1. Ge₃Si₂C (P3m1), under biaxial strain of +1% in the (101̄0) plane: HSE06 hybrid DFT calculated E_gap 0.0 eV
2. ordered In₀.₄Ga₀.₆Sb (I4̄m2): r2SCAN meta-GGA wavenumber of the lowest-lying optical phonon at the Brillouin zone centre (negative if imaginary) 37.83 cm-1, κl,avg (300 K) 12.83 W/mK, κph(300 K) perpendicular to the c axis 14.55 W/mK, mean phonon thermal conductivity κph at room temperature, excluding phonon-isotope scattering 12.96 W/mK
3. HfTeH₂ (R3̄m): rVV10 Hill-averaged shear modulus GH 25.91 GPa, Hill Young's modulus EH 66.24 GPa, elastic modulus C11 158.2 GPa, elastic modulus C12 41.87 GPa, elastic modulus C13 14.33 GPa, elastic modulus C33 56.44 GPa
4. In₂Se₂S (Cm): rVV10 (remark: doubtful) mh* (harmonic average over directions) 1.023 m0
5. YHf₂N₃ (P3̄m1): WC calculated E_gap 0.0 eV
6. Mg2CdO3 (Immm): r2SCAN meta-GGA εs 18
7. palladium silicide (P6̄2m): r2SCAN meta-GGA lattice constant a 6.471 Å, c 3.501 Å, density ρ 9.454 g/cm³, average nearest-neighbor distance 2.461 Å [measured: a = 6.48, c = 3.42 Å (C22), density 9.59 g/cm³]
8. MnCo₄Al₂In (Pmmm): HSE06 hybrid DFT (remark: doubtful) ΔEf -0.2 eV/atom
9. W₂IrRu (I4/mmm), same cell size and shape as W₂IrCo: AM05 DOS near EF (about ±0.2 eV) 0.715 states/eV per atom, average vF 6.566 10⁵ m/s
10. MoRu₃Ge₂ (P4/mmm): SG4 ΔEf -0.2 eV/atom
11. BaAg₂GeSSe₃ (P1), under uniaxial strain of +1% in the [100] direction: evGW0@r2SCAN calculated E_gap 1.4 eV
12. Pb₂MgSnSe₄ (P2/m), same cell size and shape as Pb₂CdSnSe₄: r2SCAN meta-GGA average nearest-neighbor distance 2.938 Å, average Mg-site bond length (6 nearest neighbors) 2.870 Å
13. CdBeZn₂S₄ (P3m1): HSE06 hybrid DFT density ρ 3.987 g/cm³, average nearest-neighbor distance 2.280 Å, lattice constant a 3.799 Å, c 12.68 Å, average Cd-site bond length (4 nearest neighbors) 2.486 Å
14. Rh₂ZnSi (P4/mmm): DFT-LDA volume 13 A^3/atom
15. LiLa₂AuO₂Se₂ (P4̄m2), under biaxial strain of +2.4% in the (001) plane: r2SCAN meta-GGA (remark: without LO-TO splitting) highest phonon wavenumber at q = 0 (without LO–TO splitting) 422 cm-1
16. Nb₃Rh (Pm3̄n): DFT-LDA (remark: doubtful: it includes the strain energy of another functional's geometry) ΔEf -0.3 eV/atom
17. AlB₄N₅ (I4̄m2), under biaxial strain of -0.75% in the (001) plane: M06-2X calculated Eg (direct) 8.178 eV
18. Ir7Al (Fm-3m): DFT (PBEsol) DOS near EF (about ±0.2 eV) 0.769 states/eV per atom, Hill-averaged shear modulus GH 208.1 GPa, Hill Young's modulus EH 521.3 GPa, elastic modulus C11 553.0 GPa, elastic modulus C12 249.6 GPa, elastic modulus C44 257.3 GPa
19. VFe₄AlSi₂ (R3̄m), under biaxial strain of -0.75% in the (101̄0) plane: HSE06 hybrid DFT lattice constant a 3.904 Å, c 19.00 Å, density ρ 7.144 g/cm³, average nearest-neighbor distance 2.358 Å, minimum distance from V to its nearest neighbors 2.347 Å, largest V–ligand distance in the first coordination shell 2.383 Å
20. SrPdO₃ (C2/m), under biaxial strain of +2% in the (010) plane: HSE06 hybrid DFT calculated E_gap 3.0 eV
21. CaSnS₂ (P4/nmm), initialized as orthorhombic Pmn2_1: HSE06 hybrid DFT energy relative to the P21/m phase 0.00 meV atom⁻¹
22. ordered AlP₀.₅As₀.₅ (R3̄m), under biaxial strain of +0.8% in the (0001) plane: HSE06 hybrid DFT volume 17 A^3/atom
23. V2Ru3Ir3 (P-6m2): PET-MAD-S 1.6 (machine-learned potential) Hill-averaged shear modulus GH 128.0 GPa, Hill Young's modulus EH 328.9 GPa, elastic modulus C11 429.4 GPa, elastic modulus C12 162.1 GPa, elastic modulus C13 153.2 GPa, elastic modulus C33 501.5 GPa
24. InAlAsSb (Pmm2): PET-MAD-S 1.6 (machine-learned potential) volume 29 A^3/atom
25. silver chromite (Cmcm): HSE06 hybrid DFT magnetic moment 0.0 μ_B/atom
26. Nb2ReZn (P4/mmm): PET-OMat-S (machine-learned potential) ΔEf -0.1 eV/atom
27. Cu₂ZnCl₄ (P4̄2m): DFT (PBEsol) electron effective mass 0.32 m0
28. ordered Cd₀.₂₅Zn₀.₇₅Te (P4̄m2): Stillinger-Weber (force field) (remark: without LO-TO splitting) highest phonon wavenumber at q = 0 (without LO–TO splitting) 273 cm-1
29. HfTa3C2As2 (P3m1): r2SCAN+rVV10 (remark: doubtful: it includes the strain energy of another functional's geometry) ΔEf -0.8 eV/atom
30. aluminium phosphate (I4̄): PET-OMAD-S (machine-learned potential) Hill-averaged shear modulus GH 22.24 GPa, Hill Young's modulus EH 48.03 GPa, elastic modulus C11 62.73 GPa, elastic modulus C12 -25.91 GPa, elastic modulus C13 12.90 GPa, elastic modulus C33 57.47 GPa [measured: AlPO4 (berlinite, P3121): shear modulus 33 GPa (298 K, isotropic average, constant electric field)]
31. HfZrGe (P4/nmm): BEEF-vdW DOS near EF (about ±0.2 eV) 0.661 states/eV per atom
32. NiAs-type MgTe (P63/mmc): r2SCAN+D3(BJ)-ATM (remark: without LO-TO splitting) highest phonon wavenumber at q = 0 (without LO–TO splitting) 313 cm-1